Computed values

When Ti at the grain boundary of a Σ3 (112)[1-10] symmetric tilt bicrystal of fcc Al (taking the place of aluminum atoms, 2.56 solute atoms per square nanometre) is calculated with r2SCAN meta-GGA (remark: the solute changed the boundary's structure), the nearest-neighbour Ti–Al spacing (minimum) is 2.75 Å and the expansion normal to the boundary relative to the clean boundary is -0.17 Å.